Computed values

crystal & symmetry & theory & result \\
\hline
Rb6PaO6 & R-3 & r2SCAN & plasma frequency 0.60 eV; rms Fermi velocity 0.60 ×10⁵ m/s; resistivity times mean free path 90.4 ×10⁻¹⁶ Ω m²; lowest plasma frequency 0.56 eV; highest plasma frequency 0.66 eV; resistivity times mean free path along best axis 76.1 ×10⁻¹⁶ Ω m² \\
UOsGa$_5$ & P4/mmm, #123 & r2SCAN & volume 18 Å³/atom \\
C$_{11}$H$_{12}$N$_4$O & C2/c, #15 & r2SCAN+rVV10 & electrons per atom (filled shells, N 2p) 3.9; band centre from the valence band top (filled shells, N 2p) -3.84 eV \\
La$_3$Rh$_2$Zn$_4$ & C2/m, #12 & r2SCAN & resistivity times mean free path along worst axis 21.9 ×10⁻¹⁶ Ω m² \\